Calculated properties

Within HSE06, a defect pair of a Mg-for-Al substitution and a Mg-for-Al substitution in wurtzite AlN (P63mc, no. 186) (most favourable atomic arrangement for each defect charge) (remark: not checked against measurements) is found to have a relaxation volume (charge -1, Fermi level at the valence band top) of 10.0 Å³, a relaxation volume (charge -1, Fermi level at the conduction band bottom) of 3.0 Å³, a slope of the formation energy with tensile biaxial strain in the (001) plane (charge -1, Fermi level at the valence band top) of -380 meV/%, a slope of the formation energy with tensile strain under uniaxial stress along [100] (charge -1, Fermi level at the valence band top, minimum over orientations) of -139 meV/% and a slope of the formation energy with tensile strain under uniaxial stress along [100] (charge -1, Fermi level at the valence band top, maximum over orientations) of -133 meV/%.
Interstitial N in zinc-blende GaAs (F-43m, no. 216) (most favourable atomic arrangement for each defect charge) was studied in HSE06, where its relaxation volume (charge 0) equals 11.0 Å³, its slope of the formation energy with tensile biaxial strain in the (001) plane (charge 0, minimum over orientations) equals -119 meV/%, its slope of the formation energy with tensile biaxial strain in the (001) plane (charge 0, maximum over orientations) equals 67 meV/%, its slope of the formation energy with tensile strain under uniaxial stress along [110] (charge 0, minimum over orientations) equals -58 meV/% and its slope of the formation energy with tensile strain under uniaxial stress along [110] (charge 0, maximum over orientations) equals 83 meV/%.
Within r²SCAN, Rh on Zn's site in wurtzite ZnO (P63mc) (in its lowest form at each charge) (remark: not checked against measurements) is found to have a relaxation volume (charge +1, Fermi level at the valence band top) of 8.6 Å³, a relaxation volume (charge +1, Fermi level at the conduction band bottom) of 10.2 Å³, a slope of the formation energy with tensile biaxial strain in the (001) plane (charge +1, Fermi level at the valence band top) of -175 meV/% and a slope of the formation energy with tensile strain under uniaxial stress along [100] (charge +1, Fermi level at the valence band top) of -46 meV/%.
Within HSE06, a defect pair of interstitial C and Te on a lattice site in diamond cubic Si (Fd-3m, no. 227) (most favourable atomic arrangement for each defect charge) is found to have a relaxation volume (charge +2, Fermi level at the valence band top) of 18.9 Å³, a relaxation volume (charge +2, Fermi level at the conduction band bottom) of 13.2 Å³, a slope of the formation energy with tensile biaxial strain in the (001) plane (charge +2, Fermi level at the valence band top, minimum over orientations) of -260 meV/%, a slope of the formation energy with tensile biaxial strain in the (001) plane (charge +2, Fermi level at the valence band top, maximum over orientations) of -22 meV/%, a slope of the formation energy with tensile strain under uniaxial stress along [110] (charge +2, Fermi level at the valence band top, minimum over orientations) of -155 meV/% and a slope of the formation energy with tensile strain under uniaxial stress along [110] (charge +2, Fermi level at the valence band top, maximum over orientations) of 26 meV/%.